HSE06 run on PtAg15 (P-6m2), neutral Ag interstitial, 32-atom cell finished: DOS near E_F (about ±0.4 eV) = 0.238 states/eV per atom
HSEsol run on Ti3TaN (Pm-3m) finished: DOS near E_F (about ±0.4 eV) = 0.409 states/eV per atom
HISS run on MgW2O6 (Pmn21) (remark: doubtful: the cell isn't fully relaxed) finished: DOS near E_F (about ±0.4 eV) = 0.263 states/eV per atom
PBEsol run on CoPt3 (Pm-3m), Cr substituting for Co, 1 in 8 finished: DOS near E_F (about ±0.4 eV) = 1.340 states/eV per atom, degree of spin polarisation around E_F = -35.78 %, highest spin moment of any atom = 2.482 Bohr magnetons
r²SCAN run on TaNb2N3 (P-3m1), substitutional Bi impurity at the Nb site (site 1 of 2), 1 of 16 replaced finished: DOS near E_F (about ±0.4 eV) = 0.218 states/eV per atom
PBEsol run on Y3PdIn2Al3 (P31m) finished: DOS near E_F (about ±0.4 eV) = 0.336 states/eV per atom
r²SCAN run on Ti2Pd9Al (P4/mmm), substitutional Sn impurity at the Al site, 1 of 4 replaced finished: DOS near E_F (about ±0.4 eV) = 0.387 states/eV per atom
HSE06 run on CaLaBi6 (P4/mmm), In substituting for Bi (next to 8 Bi and 4 Ca), 1 in 24 finished: DOS near E_F (about ±0.4 eV) = 0.486 states/eV per atom
PBEsol run on Ta3NbC5 (Cm) finished: DOS near E_F (about ±0.4 eV) = 0.382 states/eV per atom, mixing enthalpy with respect to I4/m Ta4C5 and I4/m Nb4C5 = 0.081 meV/atom
r2SCAN-L run on Ba3SbO6 (R-3), Sn substituting for Sb, 1 in 4 finished: DOS near E_F (about ±0.4 eV) = 0.928 states/eV per atom
vdW-DF2 run on Ba3LaSn2O9 (P-3m1), substitutional Al impurity at the Sn site, 1 of 4 replaced finished: DOS near E_F (about ±0.4 eV) = 0.743 states/eV per atom
PBEsol run on Ru3Co5Si8 (R3), Pt substituting for Co (next to 7 Si), 1 in 10 (remark: doubtful: the average over energy may be far from the value at the Fermi level itself, and can even change the other way) finished: DOS near E_F (about ±0.4 eV) = 0.565 states/eV per atom
r²SCAN run on Ca2CoNiN2 (Pmmm), neutral N vacancy defect (next to 2 Co), supercell size: 24 atoms (remark: doubtful: the cells may be in different spin or electronic states, so their differences needn't come from the stated change) finished: DOS near E_F (about ±0.4 eV) = 0.375 states/eV per atom
SOGGA11 run on Y8Bi3SbTe4 (R-3m) finished: DOS near E_F (about ±0.4 eV) = 0.411 states/eV per atom
AM05 run on manganese mononitride (I4/mmm), substitutional Li impurity at the Mn site, 1 of 16 replaced finished: DOS near E_F (about ±0.4 eV) = 0.539 states/eV per atom, degree of spin polarisation around E_F = 0.87 %, total spin magnetic moment of the cell = 4.584 Bohr magnetons, highest spin moment of any atom = 2.870 Bohr magnetons
PBEsol run on beta-NiMn, substitutional In impurity at the Mn site, 1 of 16 replaced finished: DOS near E_F (about ±0.4 eV) = 0.798 states/eV per atom, degree of spin polarisation around E_F = -38.89 %, total spin magnetic moment of the cell = 63.93 Bohr magnetons, highest spin moment of any atom = 3.452 Bohr magnetons
optPBE-vdW run on Ca2AgCu4As3 (C222), substitutional Te impurity at the As site (4-fold site), 1 of 9 replaced finished: DOS near E_F (about ±0.4 eV) = 0.299 states/eV per atom
r²SCAN run on TaRh2Ni (P4/mmm) finished: DOS near E_F (about ±0.4 eV) = 0.642 states/eV per atom
r2SCAN+SOC run on TiAgCu4 (F-43m), neutral Cu vacancy defect, supercell size: 24 atoms finished: DOS near E_F (about ±0.4 eV) = 0.573 states/eV per atom
TM run on HgSb2 (P-3m1), substitutional Bi impurity at the Sb site, 5.56% Bi substitution finished: DOS near E_F (about ±0.4 eV) = 0.350 states/eV per atom
BEEF-vdW run on Sc4As3Te (P63/mmc) finished: DOS near E_F (about ±0.4 eV) = 0.330 states/eV per atom
r²SCAN run on Ni5B3 (Fmmm) finished: DOS near E_F (about ±0.4 eV) = 0.469 states/eV per atom
HSE06 run on TiNiAl2 (P3m1), neutral Ni-on-Al antisite (12-fold site), supercell size: 36 atoms finished: DOS near E_F (about ±0.4 eV) = 0.394 states/eV per atom
r²SCAN run on Hf4ZnGeC2 (P-6m2) finished: DOS near E_F (about ±0.4 eV) = 0.374 states/eV per atom
optB88-vdW run on Nb2B3 (Cmcm), substitutional Zr impurity at the Nb site (7-fold site), 25% Zr substitution finished: DOS near E_F (about ±0.4 eV) = 0.276 states/eV per atom
HISS run on V5Al4 (I4/mmm) finished: DOS near E_F (about ±0.4 eV) = 0.351 states/eV per atom
r²SCAN run on Pt9ZnIn2 (P4/mmm), substitutional Au impurity at the Pt site (site 1 of 4), 1 of 18 replaced finished: DOS near E_F (about ±0.4 eV) = 0.661 states/eV per atom
HSE06 run on Sc2Pd3Al (P-3m1), substitutional Cd impurity at the Al site, 1 of 8 replaced finished: DOS near E_F (about ±0.4 eV) = 0.432 states/eV per atom
r2SCAN+D3(BJ) run on ZrSeTe (Cm) finished: DOS near E_F (about ±0.4 eV) = 0.177 states/eV per atom
rVV10 run on FrCrN2 (Fd-3m), neutral Cr self-interstitial, supercell size: 32 atoms finished: DOS near E_F (about ±0.4 eV) = 0.455 states/eV per atom, degree of spin polarisation around E_F = -1.32 %, total spin magnetic moment of the cell = 2.756 Bohr magnetons, highest spin moment of any atom = 2.891 Bohr magnetons
PBEsol run on Sc3Zn2In (P4/mmm) finished: DOS near E_F (about ±0.4 eV) = 0.758 states/eV per atom
r²SCAN run on BaAu2In (R-3m), neutral Au vacancy defect, supercell size: 32 atoms finished: DOS near E_F (about ±0.4 eV) = 0.531 states/eV per atom